Calculated properties

clean W(110), surface W atom (bonded to H and 10 W, and to C of the adsorbate; level with the adsorbate-free surface's top heavy atom; one of 2 alike) beside intact adsorbed C2H4, adsorbed at a surface density of 0.88 × 10¹⁴ per cm² | r2SCAN on r2SCAN+rVV10 geometries | initial-state Bader charge of W (no core hole): 0.14 e | net Bader charge of the core-ionized tungsten atom, core-hole charge included: -0.43 e | max–min spread in initial-state W 4f7/2 chemical shifts among like atoms: 0.08 eV